When interstitial O at the (11-21) twin boundary in WC-type TaN (one solute atom per 0.66 nm²) is calculated with r²SCAN (remark: not checked against measurements), the energy of the solute at its most stable segregation site minus that at an interstitial site in bulk TaN is -1.24 eV.